First-principles data

Crystal, Space group, System, Method, Remark, Result
C–O bond scission of adsorbed CO to C* and O* on Mo(321), -, -, r2SCAN+rVV10//rev-vdW-DF2, not checked against measurements, reaction energy with each species adsorbed separately -1.50 eV
decomposition of surface-bound CHCC to surface-bound CH and C2 on silicon-terminated NbSi2(10-12), -, -, RPBE//rev-vdW-DF2, not checked against measurements; the surface itself rearranges, reaction energy with each species adsorbed separately 0.40 eV
"bare NiSi(010), in the setting Pnma, whose b is the shortest axis", -, "Cl atom (bonded to W) of intact adsorbed WOCl4, coverage 0.89 per nm²", PBEsol ΔSCF on r2SCAN+rVV10 geometries, "not checked against measurements; the thin slab distorts; the surface is metastable, as it has a lower form; at best metastable, as a reacted form is lower; a charge-transfer final state, so the main line may lie higher", Cl 2p3/2 XPS chemical shift referenced to Cl bonded to W in the free WOCl4 molecule after addition of the adsorbate-free surface's work function -3.27 eV
SiBrI⁺ formation from gas-phase SiBr2I (e⁻ + SiBr2I → SiBrI⁺ + Br + 2e⁻), -, -, PBE0-D3(BJ)//ωB97X-D3(BJ), not checked against measurements, 0 K thermochemical limit for the reaction 11.23 eV
fluorosilicate glass (SiOF) with 7% F (modelled as Si36F8O68), -, "one HF molecule, at one cell's bottleneck, in a ring of 6 Si and 6 O atoms, centred 2.26 Å from the nearest atom of the undisturbed glass, closest contact H to O 1.56 Å", r2SCAN on r2SCAN+rVV10 geometries, not checked against measurements; the glass is a bond-switching model, "E_a for permeation (highest transition state on the easiest route through the glass vs. the free gas) 0.19 eV; percolation barrier for diffusion through the glass, measured from the deepest site 0.58 eV"
clean TiN (100) facet, -, "reaction [C2H5S]* + Ru(tmm)(CO)3 → [C2H5S]Ru(tmm)(CO)2* + CO (Ru(tmm)(CO)3 = tricarbonyl(trimethylenemethane)ruthenium) at a full inhibitor layer of ethanethiol (bound by EtSH → C2H5S* + ½ H2; 5.0 per nm²), less one molecule per cell,, supercell area of 1.78 nm²", optB88-vdW//r2SCAN+rVV10, not checked against measurements, "reaction energy to the adsorbed products, relative to the separated reactants 0.32 eV"
"heavily gallium-doped SiGe (F-43m, 1.5×10²¹ dopant atoms/cm³ on 6.25% of the silicon sites)", -, "neutral dopants arranged periodically in an ordered alloy, fixed undoped r2SCAN cell, without spin-orbit interaction", LAK on r2SCAN geometries, the same calculation in HSE06 missed its lab check, "Drude effective mass for an equal density of holes in the rigid bands of the undoped host 0.363 mₑ; ħω_p (unscreened, undoped host in the RBA, equal hole density) 2.36 eV"
baddeleyite-type TiO2 with 2 Zr for Ti in 8 formula units, -, disorder modeled by one quasirandom supercell at zero stress, HSE06 on r2SCAN+rVV10 geometries, not checked against measurements; these methods wrongly put other TiO2 phases below rutile; the baddeleyite-type cell's phonons weren't tested, total energy with respect to the rutile phase 77.8 meV per formula unit
reaction Ir(acac)* + O* → Ir* + CH3C(O)2CHC(CH3)O* on Ir(111), -, acac: acetylacetonate, r2SCAN+rVV10//rev-vdW-DF2, "the same calculation in rev-vdW-DF2 missed its lab check; the saddle is only one stage's, and another may be higher; DFT didn't follow the whole path", transition-state energy relative to the separately adsorbed reactants 1.87 eV
gaseous GeF3(OH2), -, name: aquatrifluorogermanium, ωB97M-V//ωB97X-D3(BJ), not checked against measurements, adiabatic EA with the anion optimized to a complex of weakly interacting fragments 3.99 eV
zinc-blende gallium phosphide, "F-43m, #216", "W incorporated on the Ga sublattice (WGa), q = -1, without phonon-carrier scattering", r2SCAN + T-matrix and Boltzmann transport, this method missed its lab check on dopants that give free carriers; the defect's scattering is probably a little low, "κ_L at 300 K with 1 × 10¹⁷ defects/cm³ 103 W/(m·K); κ_lat(300 K) at a defect concentration of 1×10¹⁸ cm⁻³ 100 W/(m·K); k_L (300 K, defect conc. 1e19 cm⁻³) 79.7 W/(m·K); lattice thermal conductivity (LTC) with 1 × 10^20 defects/cm^3 at T = 300 K 41.1 W/(m·K); κ_ph (T = 300 K, n_def = 1 × 10²¹ cm⁻³) 15.9 W/(m·K)"
face-centered cubic rhodium metal, -, "B interstitial migration, path: the lowest for long-range travel", PBEsol, this method missed its lab check, "minimum eigenvalue of ΔP_ij = P_ij(saddle) − ⟨P_ij(ground state)⟩, averaged over orientations, P being the elastic dipole tensor (positive for expansion) -0.8 eV; intermediate principal value of the saddle-point elastic dipole tensor relative to the orientation-averaged ground state (positive = expansive) 8.8 eV; max. principal value of the migration dipole tensor, transition state minus orientational average of the ground state (> 0 for expansion) 8.8 eV"